DFT results

With r²SCAN, we obtain for CrGa2Al8 [C2/m] an electrons per atom (filled shells, Al 3p) of 2.1 and a band centre from the Fermi level (filled shells, Al 3p) of -4.44 eV.

With r²SCAN, we obtain for BiCoY4 [No. 14] a mean Bader basin volume (Y) of 20.7 Å³, a mean Bader basin volume (Co) of 35.9 Å³ and a mean Bader basin volume (Bi) of 44.5 Å³.

Calculations on IrCo2Ti6 [No. 71] with r²SCAN yield a unscreened plasma energy of free electrons of 1.65 eV, a lowest plasmon of 15.86 eV, a sunlight absorbed by an opaque piece of 41 %, a daylight through a 10 nm film of 15 %, a width of hyperbolic range of 0.00 eV and a mean interband ε2 from 800 to 2500 nm of 44.

Calculations on Na2KBN2 [No. 139] with r²SCAN yield an electron effective mass of 0.45 electron masses.

Calculations on La3Ag2In2 [C2/m] with r²SCAN yield a volume of 29.6 Å³ per atom.

Calculations on C12H12FNO3 [No. 2] with r2SCAN+rVV10 yield a hole mass (at 7° from [111]) of 1.1 m_e and a hole mass (at 23° from b) of 14 m_e.

Calculations on C10H12Cu2N10O2 [No. 14] with r2SCAN+rVV10 yield a calculated least direct gap of 1.85 eV.

With r2SCAN+rVV10, we obtain for Y4Te2SeS4 [No. 12] a bulk modulus of 60 GPa.

With r2SCAN+rVV10, we obtain for VAu2BaSe4 [No. 23] a magnetic moment of 0.00 μB per atom.

Calculations on CrNaF6 [No. 2] with r2SCAN+U yield a magnetisation of 0.11 T.

Calculations on MnTeSe4 [C2/m] with r2SCAN+rVV10 yield a calculated band gap of 0.00 eV.

With r²SCAN, we obtain for Cu2Pd3Mg [No. 164] a bulk modulus of 148 GPa.

With r²SCAN, we obtain for Cu3LuBa2O6 [No. 123] an electron mass (in the ab plane) of 0.68 m_e and an electron mass (along c) of 29 m_e.

With r²SCAN, we obtain for ScPt2Zn2 [P21/m] a formation energy of -0.83 eV per atom.

With r²SCAN, we obtain for Zn4Y3Si4 [No. 71] a states at the Fermi level of 0.26 per eV per atom.

With r2SCAN + SOC, we obtain for Sn2Pt2ZrHf [No. 6] a valence spin splitting of 11 meV, a conduction spin splitting of 8 meV and a conduction spin splitting coefficient α of 0.15 eV Å.